Computed values

crystal & symmetry & method & electronic DOS in a window of about ±0.4 eV centered on the Fermi energy [states/eV per atom] & maximum local spin moment [Bohr magnetons] \\
\hline
Rh$_5$Mn & P4/mmm & r2SCAN & 1.127 & 3.688 \\